Simulation summary

Q: What does r2SCAN+rVV10 give for monoclinic Ac2 Np1 Rb3 Se6 [#12]?
A: The μ_Np is 3.78 μ_B.

Task: estimate the r2SCAN+U result for monoclinic sodium hexafluorovanadate(III).
Answer: μ_V 1.54 μ_B

Q: What does DFT (r2SCAN) give for monoclinic Ni2 Rh2 Zn1 [#12]?
A: The μ_Ni is 0.79 μ_B and the μ_Rh is 0.53 μ_B.

Task: estimate the DFT (r2SCAN) result for rhombohedral Fe8 Ta1 Ti3 [#160].
Answer: μ_Ta -0.58 μ_B

Q: What does DFT (r2SCAN) give for inverse Heusler Fe₂RuGe?
A: The μ_Ru is 0.37 μ_B and the μ_Ge is -0.05 μ_B.

Task: estimate the r2SCAN+U result for AgMgNiF6 [C2/c].
Answer: μ_Ag -0.58 μ_B and μ_Ni 1.69 μ_B

Q: What does DFT (r2SCAN) give for TaNi4Ir [F-43m]?
A: The μ_Ta is -0.08 μ_B, the μ_Ni is 0.41 μ_B and the μ_Ir is 0.27 μ_B.

Task: estimate the r2SCAN+rVV10 result for monoclinic Ac2 Rb3 Se6 U1 [#12].
Answer: μ_U 2.76 μ_B

Task: estimate the DFT (r2SCAN) result for Mo2Fe6P3 [Pmmn].
Answer: μ_Mo 0.09 μ_B

Q: What does DFT (r2SCAN) give for hexagonal Au1 N3 Y4 [#194]?
A: The μ_Au is 0.10 μ_B.

Q: What does DFT (r2SCAN) give for tetragonal Fe4 Ni15 Ti1 [#123]?
A: The μ_Ti is -0.12 μ_B.

Q: What does r2SCAN+rVV10 give for triclinic C₁₃H₁₄BrCuN₃O₆ [#2]?
A: The μ_Cu is 0.65 μ_B.